Calculations on the gas-phase dissociative electron attachment e⁻ + NMe2Pr → (CH3)2NCHCH2CH3⁻ + H (parent molecule: N,N-dimethylpropylamine) with ωB97M-V//ωB97X-D3(BJ) (remark: not checked against measurements) yield a thermochemical threshold energy at 0 K of 4.13 eV.
With PBE0-D3(BJ)//ωB97X-D3(BJ), we obtain for the gas-phase dissociative ionization e⁻ + Hacac → CH3C(O)CHC(CH2)OH⁺ (rearranged) + H + 2 e⁻ (parent molecule: acetylacetone (enol)) a thermochemical threshold energy at 0 K of 12.18 eV.
Calculations on the gas-phase dissociative ionization e⁻ + TaCl4(OMe) → TaCl4⁺ + OCH3 + 2 e⁻ with ωB97M-V//ωB97X-D3(BJ) (remark: not checked against measurements) yield a thermochemical threshold energy at 0 K of 11.20 eV.
Calculations on the gas-phase dissociative electron attachment e⁻ + GaH2(OSiMe3) → GaH2 + OSiMe3⁻ with PBE0-D3(BJ)//ωB97X-D3(BJ) (remark: not checked against measurements) yield a thermochemical threshold energy at 0 K of 1.83 eV.